formula & case & theory & interstitial nitrogen binding energy [eV] & ΔV on adding one N atom [Å^3] & change in total magnetic moment of the cell on adding one N atom [Bohr magnetons] \\
\hline
beta″-MgAl$_{3}$ & nitrogen interstitial & r2SCAN & 0.87 & 12.6 & 0.00 \\